Calculated properties

At the r2SCAN+rVV10 + harmonic transition-state theory on rescaled rev-vdW-DF2 geometries and vibrations level, O migration toward the surface in the N-terminated ε-phase TaN(10$\bar{1}$1) slab (θ_O = 4.8 nm⁻² (4 atoms/cell), least-bound atom, IS: lowest minimum at depth 2.15–4.3 Å, FS: lowest subsurface minimum at depth ≤ 2.15 Å, rest of the adlayer still adsorbed) (remark: not checked against measurements; the saddle leads to a state with a displaced host atom) shows a log₁₀(k/s⁻¹) at 200 °C of -21.5, a log₁₀(k/s⁻¹) at 300 °C of -15.4 and a log₁₀(k/s⁻¹) at 400 °C of -11.2.
According to BEEF-vdW + harmonic transition-state theory on rescaled rev-vdW-DF2 geometries and vibrations, outward H diffusion at the Si-terminated h-MoSi$_{2}$(10$\bar{1}$1) surface (re-emergence of the weakest-bound H (9.8 nm⁻², 7/cell) from the most stable site up to 2.15 Å under the surface to the most stable surface site, other adatoms remaining on top, no tunneling) (remark: not checked against measurements) has a log₁₀(k/s⁻¹) at 200 °C of 12.0, a log₁₀(k/s⁻¹) at 300 °C of 12.2 and a log₁₀(k/s⁻¹) at 400 °C of 12.4.
At the rev-vdW-DF2 + harmonic transition-state theory level, H diffusion away from the bulk at the Si-terminated PtSi(011) surface (axes b < a < c, the most weakly bound atom of an adsorbed layer of 10.1 H atoms/nm² (8 per cell), with the others left on the surface, from its most stable site 2.37 to 4.73 Å deep to that up to 2.37 Å deep, no tunneling) (remark: not checked against measurements) shows a log₁₀(k/s⁻¹) at 200 °C of 10.0, a log₁₀(k/s⁻¹) at 300 °C of 10.5 and a log₁₀(k/s⁻¹) at 400 °C of 10.8.
At the BEEF-vdW + harmonic transition-state theory on rescaled rev-vdW-DF2 geometries and vibrations level, inward diffusion of C at the Si/Ti-terminated TiSi(210) surface (axes b < c < a, 1.0 C atoms/nm², from its most stable site on the surface to that up to 2.15 Å deep) (remark: not checked against measurements) shows a log₁₀(k/s⁻¹) at 200 °C of 6.7, a log₁₀(k/s⁻¹) at 300 °C of 7.8 and a log₁₀(k/s⁻¹) at 400 °C of 8.5.
According to rev-vdW-DF2 + harmonic transition-state theory, F in-diffusion at Si-terminated NiSi$_{2}$(111) (5 F adatoms per cell (9.8 per nm²), the least tightly bound one going from its lowest-energy adsorbed state to its lowest-energy absorbed state up to 2.58 Å deep, the rest staying on the surface) (remark: not checked against measurements; metastable, as a structure with another adatom moved lies lower; a lower minimum on the outer side makes the barrier from there higher; the saddle leads to a state with another adatom moved) has a log₁₀(k/s⁻¹) at 200 °C of -11.7, a log₁₀(k/s⁻¹) at 300 °C of -7.5 and a log₁₀(k/s⁻¹) at 400 °C of -4.6.
According to transition-state theory on r2SCAN+rVV10, the reaction In-O + H2 → In-H + H-O of one molecule with one In-O bond in glassy In$_{2}$O$_{3}$ (one typical site: 2.23 Å bond, attacked In with 6 O neighbors, leaving O with 4 In neighbors, angles to the bond 101°, 103° and 114°) (remark: not checked against measurements; a learned potential made the glass; other bonds change too; the search is unsure in glasses with a metal; reducing the cations instead may be far more favourable; rough, as the saddle's unstable mode wasn't resolved; no tunnelling or back reaction) has a log10(k/s⁻¹) at 400 °C, with the molecule already next to the bond of 8.2, a log10(r/s⁻¹) for the per-bond rate r at 400 °C and an equilibrium gas pressure of 1 bar of -8.0, a log10(k/s⁻¹) at 900 °C, with the molecule already next to the bond of 10.0 and a log10(r/s⁻¹) for the per-bond rate r at 900 °C and an equilibrium gas pressure of 1 bar of -2.0.
At the transition-state theory on r2SCAN+rVV10 level, the reaction Si-N + H2 → Si-H + H-N of one molecule with one Si-N bond in amorphous SiCN:H dielectric whose H atomic fraction is 21% (represented by Si$_{46}$N$_{32}$C$_{26}$H$_{28}$) (for one typical Si–N bond of length 1.74 Å, Si bound to 2 N and 2 C, departing N bound to 3 Si, Si–N–Si angles of 90° and 129° to this bond) (remark: not checked against measurements; the glass is a bond-switching model; other bonds change too; this glass's gap and easiest reactions may be those of defects; may be several orders of magnitude too high; the highest of 2 saddles; the attacked bond doesn't fully break; no tunnelling or back reaction) shows a log10(k/s⁻¹) at 25 °C, with the molecule already next to the bond of -1.8 and a log10(r/s⁻¹) for the per-bond rate r at 25 °C and an equilibrium gas pressure of 1 bar of -36.5.
At the r2SCAN+rVV10 + harmonic transition-state theory on rescaled rev-vdW-DF2 geometries and vibrations level, outward diffusion of F at the Mo(100) surface (1.3 F atoms/nm², from its most stable site 2.15 to 4.3 Å deep to that up to 2.15 Å deep) (remark: not checked against measurements) shows a log₁₀(k/s⁻¹) at 200 °C of 9.5, a log₁₀(k/s⁻¹) at 300 °C of 10.1 and a log₁₀(k/s⁻¹) at 400 °C of 10.6.
According to BEEF-vdW + harmonic transition-state theory on rescaled rev-vdW-DF2 geometries and vibrations, indiffusion of atomic nitrogen at the aluminum/ruthenium-terminated RuAl(110) surface (nitrogen coverage 1.3 nm⁻², from the most favorable site on the surface to the most favorable one at most 2.15 Å beneath it) (remark: not checked against measurements) has a log₁₀(k/s⁻¹) at 200 °C of -4.1, a log₁₀(k/s⁻¹) at 300 °C of -1.1 and a log₁₀(k/s⁻¹) at 400 °C of 1.0.
At the BEEF-vdW + harmonic transition-state theory on rescaled rev-vdW-DF2 geometries and vibrations level, N in-diffusion at Si-terminated IrSi(011) (axis order b < a < c, weakest-bound atom of the adsorbed N layer, 5.1 nm⁻² or 4 per cell, with the others on the surface, most stable surface site to most stable site (depth ≤ 2.15 Å)) (remark: not checked against measurements; the layer reconstructs the surface, and other reconstructions may be lower; metastable, as a structure with two adatoms bonded lies lower; a whole plane shifted sideways, so it may depend on the slab's size; the saddle leads to a state with another adatom moved) shows a log₁₀(k/s⁻¹) at 200 °C of -14.3, a log₁₀(k/s⁻¹) at 300 °C of -9.5 and a log₁₀(k/s⁻¹) at 400 °C of -6.2.